Computed values

a shorted capacitor of polar (Pca21) Hf0.5Zr0.5O2 (001) between W(110) electrodes, 8 cation planes thick, ordered alloy, bcc W strained to fit the film, abrupt single-domain model, polarization counted from cubic fluorite, with 1 O added for each outermost cation at its top interface, polarized toward the top interface, at the interface that the polarization points toward by r2SCAN+rVV10 (remark: not checked against measurements) → distance between the film's outermost cation plane and the first electrode plane 2.75 Å, corrugation of the electrode plane nearest the film 0.51 Å, Bader charge per unit area of the electrode half nearer the interface 7.24 e/nm², average Bader charge per O atom in the film's outermost O layer -1.24 e, z(outermost O) − z(outermost cations) in the film (z pointing outward) 1.35 Å
a shorted capacitor of tetragonal (P4mm) BaTiO3 (001) between RuO2-ended SrRuO3(001) electrodes, 17 cation planes thick, ending in BaO, at -3% biaxial strain, cubic perovskite SrRuO3 strained to fit the film, abrupt single-domain model, at the interface that the polarization points away from by r2SCAN+rVV10 (remark: not checked against measurements) → distance between the film's outermost cation plane and the first electrode plane 2.19 Å, corrugation of the electrode plane nearest the film 0.11 Å, Bader charge per unit area of the electrode half nearer the interface -0.74 e/nm², average Bader charge per O atom in the film's outermost O layer -1.17 e, z(outermost O) − z(outermost cations) in the film (z pointing outward) 0.15 Å
short-circuited TaN(111)/Hf₀.₅Zr₀.₅O₂(001)/TaN(111) capacitor with a polar Pca2_1 film and Ta-terminated electrodes, 6 cation planes thick, ordered alloy, rock-salt TaN strained to fit the film, abrupt single-domain model, polarization counted from cubic fluorite, at the interface that the polarization points away from by r2SCAN+rVV10 (remark: not checked against measurements; an electrode reconstructed) → distance between the film's outermost cation plane and the first electrode plane 2.84 Å, corrugation of the electrode plane nearest the film 0.09 Å, Bader charge per unit area of the electrode half nearer the interface 5.08 e/nm², average Bader charge per O atom in the film's outermost O layer -1.35 e, z(outermost O) − z(outermost cations) in the film (z pointing outward) 1.57 Å
a shorted capacitor of polar (Pca21) HfO2 (001) between Si-ended NiSi2(001) electrodes, 8 cation planes thick, fluorite-type NiSi2 strained to fit the film, abrupt single-domain model, polarization counted from cubic fluorite, at the interface that the polarization points toward by r2SCAN+rVV10 (remark: not checked against measurements; the electrode is strained by up to 6.7%; an electrode reconstructed) → distance between the film's outermost cation plane and the first electrode plane 2.26 Å, corrugation of the electrode plane nearest the film 0.04 Å, Bader charge per unit area of the electrode half nearer the interface 1.52 e/nm², average Bader charge per O atom in the film's outermost O layer -1.48 e, z(outermost O) − z(outermost cations) in the film (z pointing outward) 0.55 Å
a shorted capacitor of polar (Pca21) Hf0.5Zr0.5O2 (001) between Ti-ended TiN(111) electrodes, 8 cation planes thick, ordered alloy, rock-salt TiN strained to fit the film, abrupt single-domain model, polarization counted from cubic fluorite, with 1/6 O added for each outermost cation at its top interface, polarized toward the top interface, at the interface that the polarization points away from by r2SCAN+rVV10 (remark: not checked against measurements) → distance between the film's outermost cation plane and the first electrode plane 2.78 Å, corrugation of the electrode plane nearest the film 0.15 Å, Bader charge per unit area of the electrode half nearer the interface 6.18 e/nm², average Bader charge per O atom in the film's outermost O layer -1.40 e, z(outermost O) − z(outermost cations) in the film (z pointing outward) 1.67 Å
polar orthorhombic HfO₂(001) thin film (space group Pca2_1) with cobalt-terminated CoSi₂(001) top and bottom electrodes shorted together, 8 cation planes thick, fluorite-type CoSi2 strained to fit the film, abrupt single-domain model, polarization counted from cubic fluorite, at the interface that the polarization points away from by r2SCAN+rVV10 (remark: not checked against measurements; the electrode is strained by up to 5.6%) → distance between the film's outermost cation plane and the first electrode plane 2.42 Å, corrugation of the electrode plane nearest the film 0.00 Å, Bader charge per unit area of the electrode half nearer the interface 2.99 e/nm², average Bader charge per O atom in the film's outermost O layer -1.25 e, z(outermost O) − z(outermost cations) in the film (z pointing outward) 1.26 Å
a shorted capacitor of polar (Pca21) Hf0.5Zr0.5O2 (001) between Mo(110) electrodes, 8 cation planes thick, ordered alloy, bcc Mo strained to fit the film, abrupt single-domain model, polarization counted from cubic fluorite, with 1/2 O removed and 1/2 N added for each outermost cation at its top interface, polarized toward the top interface, at the interface that the polarization points away from by r2SCAN+rVV10 (remark: not checked against measurements) → distance between the film's outermost cation plane and the first electrode plane 2.78 Å, corrugation of the electrode plane nearest the film 0.28 Å, Bader charge per unit area of the electrode half nearer the interface 3.02 e/nm², average Bader charge per O atom in the film's outermost O layer -1.24 e, z(outermost O) − z(outermost cations) in the film (z pointing outward) 1.47 Å
shorted parallel-plate capacitor made of (0001)-oriented WZ ZnO and (111)-oriented, silicon-terminated CoSi₂ electrodes, 8 cation planes thick, fluorite-type CoSi2 strained to fit the film, abrupt single-domain model, at the interface that the polarization points away from by r2SCAN+rVV10 (remark: not checked against measurements; an electrode reconstructed) → distance between the film's outermost cation plane and the first electrode plane 2.42 Å, corrugation of the electrode plane nearest the film 0.02 Å, Bader charge per unit area of the electrode half nearer the interface 5.62 e/nm², average Bader charge per O atom in the film's outermost O layer -1.38 e, z(outermost O) − z(outermost cations) in the film (z pointing outward) 0.75 Å